First-principles data

Formula & Space group & Case & Theory & Remark & Result \\
\hline
amorphous hydrogenated silicon carbide (a-SiC:H) containing 42 at.% hydrogen (Si40C44H60 model) & - & reaction Si-C + CH3OH → Si-OCH3 + H-C of one molecule with one Si-C bond, at one 1.88 Å bond picked as typical, with the attacked Si bonded to 3 C and 1 Si, and the leaving C to 2 H and 2 Si at angles of 101°, 113° and 116° to the bond & r²SCAN on r²SCAN+rVV10 geometries & the same calculation in r2SCAN+rVV10 missed its lab check on reaction energies; the glass is a bond-switching model & energy of reaction from the separated gas molecule and glass, negative when energetically favored 0.73 eV \\
amorphous ternary oxide containing indium and zinc in a mole ratio of 1 to 3 & - & In atom (with a share of the trapped electrons; neighbours O at 2.03, 2.15 and 2.17 Å; nearest metal Zn at 2.50 Å; 1.77 Å from the defect) at an O vacancy with one H 3.4 Å away (charge -1; as H on metal; the missing O was bonded to 4 Zn; the metals nearest to the vacant site are In at 1.8 Å, Zn at 1.9 Å, Zn at 1.9 Å, Zn at 2.7 Å and Zn at 3.1 Å) & LAK ΔSCF on r²SCAN geometries & not checked against measurements; a learned potential made the glass; it may ionize in a larger cell; metals trap two of the electrons, and in HSE06 such forms are almost never as stable as charge +1; without the cell's charged background, about 0.2 eV higher per unit of positive charge & core-electron binding energy shift ΔCEBE of In 3d from the In mean in the defect-free film -0.36 eV \\
initially bare diamond(100), with symmetric dimers (2×1), then modified (added F: 2.0 per nm²) & - & recoil ejection of F from the surface, kick along the outward normal to the F atom, which has 1 F-C bond to the surface and is outermost, 1.01 nm² cell at 0 K & r²SCAN molecular dynamics & this method missed its lab check on differences between elements' cohesive energies & recoil energy threshold 5.54 eV; threshold recoil energy normalized to the frozen-atom removal energy 1.10 \\
hydroxylated hexagonal La2O3(0001), with 10.0 OH per nm² & - & surface O atom (bonded to H and 2 La, and to Al of the adsorbate; 0.2 Å above the adsorbate-free surface's top heavy atom) beside the adsorbed product of the step O-H* + AlCl3 → O-AlCl2* + HCl, coverage 0.83 per nm² & PBEsol ΔSCF on r²SCAN+rVV10 geometries & its lab check passed, but had no case like this; one of several forms of this termination; the surface is metastable, as it has a lower form; the substrate's O line converged slowly; the product may have lower forms; a little less sure, as it converged slowly & oxygen 1s core-electron binding energy shift (ΔCEBE) from the same level in the substrate 3.43 eV \\
4H-SiC & P63mc & Mg on Si's site next to a vacancy of C, in its lowest form at each charge & HSE & not checked against measurements & ε(0/-1) − E_VBM at ΔV/V = -1.5% (hydrostatic) 2.249 eV; ε(0/-1) − E_VBM at ΔV/V = +1.5% (hydrostatic) 2.242 eV; defect level E(0/-1) − Ev, (001) biaxial strain of -2% 1.967 eV; defect level E(0/-1) − Ev, (001) biaxial strain of +2% 2.330 eV; (0/-1) charge transition level above the VBM at -1% strain under uniaxial stress along [100], most favorable defect orientation 2.109 eV; (0/-1) charge transition level above the VBM at +1% strain under uniaxial stress along [100], most favorable defect orientation 2.246 eV \\
a-InGaZnO (In:Ga:Zn = 2:1:3) & - & In atom (with a share of the trapped electrons; neighbours O at 2.08, 2.21, 2.22 and 2.32 Å; nearest metal Zn at 2.71 Å; 2.45 Å from the defect) at an O vacancy holding one H (charge -1; as H on metal; the missing O was bonded to 2 In and 1 Ga; nearest metals Ga at 2.0 Å, In at 2.4 Å, In at 2.4 Å, Zn at 3.1 Å and Ga at 3.1 Å) & r²SCAN & not checked against measurements; a learned potential made the glass; it may ionize in a larger cell; metals trap two of the electrons, and in HSE06 such forms are almost never as stable as charge +1; includes a lasting rearrangement of the glass; without the cell's charged background, about 0.2 eV higher per unit of positive charge; with the core hole its sign may differ & initial-state ΔBE(In 1s) vs. the In mean in the defect-free film 0.35 eV; change in the atom's initial-state In 1s binding energy on introducing the defect 0.24 eV \\
[Ga(NO3)3(H2O)3](aq) & - & octahedral, singlet, ligand bound by 3 O; ligand, in any protonation state: nitrate & B3LYP-D4/C-PCM with no outer waters & - & minimum Ga–O_ligand bond length 2.005 Å; longest Ga–O_L distance 2.021 Å; minimum Ga–O(H2O) bond distance 1.987 Å; d_max(Ga–OH2) 1.997 Å \\
HCHO* → HCO* + H* on Rh(111) precovered with 11.9 F/nm² & - & A = 1.01 nm² & RPBE//rev-vdW-DF2 & an adsorbed state may be short-lived; the barrier may be too high, as the path starts above the reactants' lowest state; only an estimate, as no saddle converged & reverse reaction barrier with respect to separately adsorbed products 0.19 eV \\
Si dangling bond (backed by two O and one Si) with added OH near the interface of SiO2 on Si(001) (model 2) & - & 0.9 angstroms inside the SiO2 (amorphous) from interface 1 & HSE & one site in one model; a nearby site is lower; a lower state of another sort isn't counted; the site was built around H, so may be tight; a lower structure may be missing; not checked against measurements & EB vs. free OH radical, positive if bound, constant charge 0 5.37 eV \\
amorphous ternary oxide containing gallium and zinc in a mole ratio of 1 to 2 & - & Zn atom (bonded to 4 O; 2.56 Å from the defect) at an O vacancy (charge +2; the missing O was bonded to 1 Ga and 2 Zn; nearest metals Zn at 1.9 Å, Ga at 2.2 Å, Zn at 2.6 Å, Ga at 3.2 Å and Ga at 3.9 Å) & LAK on r²SCAN geometries & such values missed their lab check; a learned potential made the glass; includes a lasting rearrangement of the glass & C_Q (e²qQ/h) of ⁶⁷Zn -29.0 MHz \\
Rh2Si & Pnma & Co2Si-type structure, axes b < a < c, in tension along [010], other stresses relaxed & r²SCAN & - & relative change in volume ΔV/V0 under 1% tensile strain 0.2 %; relative change in volume ΔV/V0 under 2.5% tensile strain 0.6 %; relative change in volume ΔV/V0 under 5% tensile strain 1.4 %; relative change in volume ΔV/V0 under 7.5% tensile strain 2.2 %; relative change in volume ΔV/V0 under 10% tensile strain 3.1 % \\
Rh interstitial in a-TeO2 & - & q = +1 e, averaged over the simulation cells & PBEsol on r²SCAN geometries & not checked against measurements; a learned potential made the glass; a lower path may be missing & barrier for 10 Å migration out of its deepest site 2.41 eV \\
an O vacancy with Mg in place of Hf beside it near the interface of amorphous HfO2 on amorphous SiO2 & - & 1.2 Å into the amorphous HfO2 from interface 1 & HISS & one site in one model; a metastable level in HSE06; the glass itself may hold the carrier; a nearby site is lower; a lower state of another sort isn't counted; the same calculation in HSE06 missed its lab check & (0/-1) charge transition level above the VBM of amorphous HfO2 5.90 eV \\
Pca2₁ Hf0.5Zr0.5O2 with 3.12% Sr on cation sites, compensated by vacancies on 1.56% of O sites & - & Zr16Hf15SrO63 SQS supercell, one configuration, matched to the polar phase's (111) plane at -2% biaxial strain, own lowest-energy orientation & HSE06 on r²SCAN+rVV10 geometries & not checked against measurements & calculated electronic band gap (counting any defect levels) 5.2 eV \\
cubic AlRu & Pm-3m & Y_Al, element-rich limits at μi = μi(pure element) or where a vacancy formation energy reaches zero, other compounds neglected & RPBE on r²SCAN geometries & not checked against measurements & heat of solution of bulk yttrium at the Ru-rich limit 0.58 eV; heat of solution of bulk yttrium at the Al-rich limit 1.85 eV \\
Al* + NiCl2* → NiCl* + AlCl* on Al-terminated NiAl(100) & - & - & harmonic transition-state theory on optB88-vdW//rev-vdW-DF2 & the same calculation in rev-vdW-DF2 missed its lab check on barriers; the saddle is only one stage's, and another may be higher; DFT didn't follow the whole path & common logarithm of the rate constant of the forward reaction in s⁻¹ per site, at 200 °C and unit coverages 5.3; common logarithm of the rate constant of the forward reaction in s⁻¹ per site, at 300 °C and unit coverages 6.7; common logarithm of the rate constant of the forward reaction in s⁻¹ per site, at 400 °C and unit coverages 7.6; lg(k_rev/s⁻¹) at 300 °C, site-normalised, unit coverages 7.1 \\